Within r²SCAN, Sr$_{2}$AuIn$_{5}$ in Cmcm is found to have a resistivity–mean free path product along the worst axis of 39.5 ×10⁻¹⁶ Ω m².
Within r²SCAN+rVV10, LaIrSb$_{2}$ in Cmmm is found to have a resistivity–mean free path product along the worst axis of 99.0 ×10⁻¹⁶ Ω m².
Ag$_{5}$Au$_{2}$Ge in Pbam was studied in r²SCAN, where its resistivity–mean free path product along the worst axis equals 14.8 ×10⁻¹⁶ Ω m².
Pd2Zn5 in P4/mbm was studied in r²SCAN, where its resistivity–mean free path product along the worst axis equals 13.8 ×10⁻¹⁶ Ω m².
Rh2PdGe2 in P4/mbm was studied in r²SCAN, where its resistivity–mean free path product along the worst axis equals 18.0 ×10⁻¹⁶ Ω m².
Within r²SCAN, AgAu$_{7}$In$_{2}$Sb$_{2}$ in C2/m is found to have a resistivity–mean free path product along the worst axis of 29.8 ×10⁻¹⁶ Ω m².
Mg5Ta3N8 in R-3m was studied in r²SCAN, where its resistivity–mean free path product along the worst axis equals 32.4 ×10⁻¹⁶ Ω m².
Within r²SCAN, ZrAlGe in Cmcm is found to have a resistivity–mean free path product along the worst axis of 16.7 ×10⁻¹⁶ Ω m².
Within r²SCAN, Cu$_{11}$Al$_{9}$ in C2/m is found to have a resistivity–mean free path product along the worst axis of 16.3 ×10⁻¹⁶ Ω m².
Within r²SCAN, CaScSe$_{2}$ in R$\bar{3}$m is found to have a resistivity–mean free path product along the worst axis of 25.8 ×10⁻¹⁶ Ω m².
Within r²SCAN, CaAg$_{4}$ZnIn$_{2}$ in R$\bar{3}$m is found to have a resistivity–mean free path product along the worst axis of 15.6 ×10⁻¹⁶ Ω m².
LaScNi$_{2}$ in R$\bar{3}$m was studied in r²SCAN, where its resistivity–mean free path product along the worst axis equals 16.3 ×10⁻¹⁶ Ω m².